Calculations on Pnma Sb2S3(100) on R-3m Cs2O(0001) with r2SCAN+rVV10 yield a work of separation of 0.331 J/m², a shortest distance across of 3.52 Å and an interface dipole of 2.22 eV.